Q: What does r²SCAN give for TaMoS4 (space group Pm)?
A: The density is 5.74 g/cc, the energy relative to competing phases is 12 meV/atom, the E_coh per atom is 5.31 eV atom⁻¹ and the D(EF) is 0.35 per eV per atom.

Task: estimate the r2SCAN+D4 result for AcBiTe (space group P4/nmm).
Answer: density 8.90 g/cc, energy relative to competing phases -90 meV/atom and D(EF) 0.09 per eV per atom

Q: What does r2SCAN+rVV10 give for chalcopyrite AgFeSe2?
A: The density is 5.66 g/cc and the E_coh per atom is 3.66 eV atom⁻¹.

Task: estimate the r²SCAN result for K5BiMoO4 (space group P21).
Answer: density 3.22 g/cc, energy relative to competing phases 10 meV/atom and E_coh per atom 3.77 eV atom⁻¹

Task: estimate the r²SCAN result for ScZr3Ni2 (space group Fmm2).
Answer: density 6.60 g/cc, energy relative to competing phases 59 meV/atom, E_coh per atom 5.34 eV atom⁻¹ and D(EF) 1.12 per eV per atom

Task: estimate the r²SCAN result for Sr2TaSbO6 (space group P21/c).
Answer: density 6.66 g/cc, energy relative to competing phases 146 meV/atom and E_coh per atom 5.84 eV atom⁻¹

Task: estimate the r²SCAN result for Ti5O9(OH)2 (space group C2).
Answer: density 3.67 g/cc and E_coh per atom 6.21 eV atom⁻¹

Q: What does PBEsol give for Cu2Ni4Si3S9 (space group Imm2)?
A: The density is 4.18 g/cc and the D(EF) is 0.54 per eV per atom.